crystal & symmetry & system & method & calculated max. energy gap near EF [eV] & calculated HOMO-LUMO gap [eV] \\
\hline
monoclinic YScInN3 (yttrium scandium indium nitride) & C2 & neutral Sc antisite on the Y site (Sc_Y) (site 2 of 2), 48-atom host supercell & DFT-LDA & 1.380 & 1.380 \\